First-principles data

With r2SCAN, we obtain for Se substituting for As at the As core of a 90° Shockley partial in GaAs (gallium(III) arsenide) in F4̄3m, #216 (Burgers vector 1/6⟨112⟩, line along ⟨110⟩, glide plane (111), core structure: glide set, with the double-period reconstruction, one defect per 16.0 Å of line) (remark: not checked against measurements; includes the potential of a charged line, which depends on the cell) a charge transition level ε(-1/-2) at the dislocation core, relative to the bulk VBM of 0.51 eV and a charge transition level ε(-2/-3) at the dislocation core, relative to the bulk VBM of 0.68 eV.
With DD-r2SCAN, we obtain for magnesium incorporated on the boron sublattice in zincblende boron nitride (μ_tot(q = 0) = 1 μB, μ_tot(q = -1) = 0 μB) (remark: such values missed their lab check) a vertical emission energy for radiative capture of an electron by the defect in charge state 0 of 5.16 eV and an optical ionization energy (vertical) for hole detrapping from charge 0 of 1.52 eV.
With BEEF-vdW on rev-vdW-DF2 geometries, we obtain for an ordered monolayer of the sulfonic acid C6H6O3S (R-SO3H → RSO3* + H*, R = phenyl, H* on a surface anion) on pristine (101̄0) face of AlN (remark: not checked against measurements; a small difference, which magnifies errors) a ΔE_rxn per additional molecule for a coverage change from 2.59 to 3.24 nm⁻² (exothermic if negative) of -4.8 eV and a ΔE_rxn per additional molecule for a coverage change from 3.24 to 4.32 nm⁻² (exothermic if negative) of -2.7 eV.
With r2SCAN+rVV10, we obtain for a shorted capacitor of tetragonal (P4mm) KNbO3 (001) between Rh-ended RhAl(001) electrodes (16 cation planes thick, ending in NbO2 below and KO above, CsCl-type RhAl strained to fit the film, abrupt single-domain model) (remark: not checked against measurements) a second in-plane principal strain ε_2 of the electrode lattice-matched to the film (tension positive) of -5.6 % and a principal strain ε_max of the electrode constrained to the film lattice (negative if compressive) of -5.6 %.
With RPBE on r2SCAN geometries, we obtain for scandium incorporated on the aluminum sublattice in RhAl (rhodium aluminide) in Pm3̄m, #221 (remark: not checked against measurements) a heat of solution of scandium (references: bulk Sc and bulk Al) of 0.13 eV.
Calculations on calcium incorporated on the gallium sublattice in β-gallium(III) oxide (charge +1, spin 1, on the Ga site with 6 O at a mean 2.00 Å, about C1 symmetry, nucleus: O with 3 Ga at 1.84 to 1.98 Å, 2.73 Å from the atom with the most spin) with DD-PBE0 on HSE06 geometries yield a ¹⁷O Fermi contact term of -9.48 MHz, an anisotropic ¹⁷O hyperfine coupling constant b (A∥ = a + 2b) of -7.31 MHz, a ¹⁷O quadrupolar coupling constant C_Q of 3.85 MHz and a site spin magnetisation (Voronoi-cell integration) of 0.082 electrons.
Calculations on V₂AlC (vanadium aluminum carbide) in P6₃/mmc, #194 (MAX phase, uniaxial tension along [21̄1̄0], all other stress components relaxed) with PBEsol (remark: the same calculation in r2SCAN missed its lab check; in r2SCAN an instability sets in before the peak) yield an ideal tensile strength (ITS, first local maximum in true stress) of 33.9 GPa.
Calculations on the recoil ejection of WF from the surface of (110)-oriented tungsten with 3.5 × 10¹⁴ fluorine atoms/cm² added to its bare surface (collective kick of the WF unit (shared ligands in) along the surface normal, outward, 10 W–W and 1 F–W bonds to the surface, W at −1.57 Å relative to the highest atom, 0.85 nm² cell, 0 K, one 11.69 eV trajectory) with r2SCAN molecular dynamics yield a Δr_max of the slab atoms as the ejected WF comes clear of 1.23 angstrom.
Calculations on gaseous NbF4(OtBu) (name: (tert-butoxo)tetrafluoroniobium) with ωB97M-V//ωB97X-D3(BJ) yield a Nb 4d component of the MO hosting the attached electron after geometry relaxation of the anion of 70 %, a F 2p component of the MO hosting the attached electron after geometry relaxation of the anion of 14 %, an O 2p component of the MO hosting the attached electron after geometry relaxation of the anion of 5 %, a fraction of the excess-electron orbital not spanned by the occupied free-atom shells at the anion equilibrium geometry of 10 % and an RMS orbital radius of the additional electron in the relaxed negative ion of 1.4 angstrom.
Calculations on Al–Cp bond cleavage in CpAl(CH₃CH(CH₂)CH₃)2* yielding Al(CH₃CH(CH₂)CH₃)2* and surface-bound Cp on the Al/Ir termination of IrAl(110) with optB88-vdW//rev-vdW-DF2 (remark: the same calculation in rev-vdW-DF2 missed its lab check; an adsorbate's ring lies on the surface, and has nearly left its metal) yield an activation barrier relative to the adsorbed reactant of 0.20 eV.
With BEEF-vdW on rev-vdW-DF2 geometries, we obtain for an ordered monolayer of the sulfonic acid C4H10O3S (R-SO3H → RSO3* + ½ H2, R = butyl) on pristine (110) face of RuAl (remark: this kind of calculation missed its lab check; r2SCAN+rVV10's magnetism here may be an artefact) a grafting density σ with the lower energy per molecule (tested at 3.19 and 3.99) of 3.99 molecules/nm².
Calculations on the reaction Hf(CH3O)(MeCp)2(NH)* → Hf(CH3O)(MeCp)2N* + H* on Hf/N-terminated HfN(100) with r2SCAN+rVV10//rev-vdW-DF2 (remark: this method puts whole depositions too far uphill) yield a ΔE_rxn (species adsorbed separately) of -0.36 eV.